First-principles data

| Compound | Space group | Theory | Result |
|---|---|---|---|
| KCu7Se8 | I-4m2 | DFT (r2SCAN) | magnetic moment per atom 0.00 Bohr magnetons per atom |
| CsBa₂I₄Cl | I4/mcm | r2SCAN+rVV10 | lowest optical phonon frequency 28 cm⁻¹; frequency of the highest phonon mode 144 cm⁻¹ |